Crystal; Space group; Method; Formation energy from the elements [eV per atom]
monoclinic CuMnP₂Se₆; #5; r²SCAN+rVV10; -0.3
orthorhombic Ba₂InSbS₅; #62; r²SCAN+rVV10; -1.4
tetragonal SrCu₂O₂; #141; r2SCAN; -1.5
Rb3Hg4Bi2; C2/m; r²SCAN+rVV10; -0.4
monoclinic Mg₂Sn₂AsP₃; #5; r2SCAN; -0.4
rhombohedral Ti₂Cu₂Be₁₅; #166; r2SCAN; -0.2
SrIr4B4; P42/n; PBEsol; -0.5
tetragonal YRh₂Si₂; #139; r2SCAN; -1.2
monoclinic Hf₃Zr₂Ni₂; #12; r2SCAN; -0.3
trigonal Mn₅Co₆Ge; #164; r2SCAN; -0.2
Cu2Mn3O8; C2/m; HSE06; -1.4
tetragonal Mo₅As₄; #87; r2SCAN; -0.3
rhombohedral La₃YO₆; #148; HSE06; -3.6
orthorhombic Ti₃IrO; #63; r2SCAN; -1.6
monoclinic Bi₁₄O₁₆(SO₂)(SO₄)₄; #5; r²SCAN+rVV10; -1.5
orthorhombic Y₂ZnSi₃; #44; r2SCAN; -0.7
hexagonal Ba₄Nb₂O₉; #176; r2SCAN; -3.1
low-pressure magnesium boron nitride; -; r²SCAN+rVV10; -1.1
orthorhombic Ba₄Ir₃O₁₀; #64; r2SCAN; -2.0
cubic Zr₃Al₂N; #213; r2SCAN; -1.0
triclinic RaAlSi₅O₂N₇; #1; r2SCAN; -1.8
Sr2NiRh; R3m; r2SCAN; -0.2
hexagonal Hf₂Fe₃Si; #194; r2SCAN; -0.5
hexagonal Nb₂SiC; #194; r2SCAN; -0.6
monoclinic SrCu₂Cd₂; #12; r2SCAN; -0.1
monoclinic ScWO₄; #13; r²SCAN+U; -2.9
monoclinic Cu₃Mo₂O₉; #11; r2SCAN; -1.5
chalcopyrite AgInS2; I-42d; r²SCAN+rVV10; -0.6
monoclinic Sr₂CdTeO₆; #14; r2SCAN; -2.2
Cr2C; Pbcn; r2SCAN; 0.0
Fe3(PO4)2·8H2O; C2/m; r²SCAN+U+rVV10; -1.5
tetragonal Cr₃GeN; #113; PBEsol; -0.4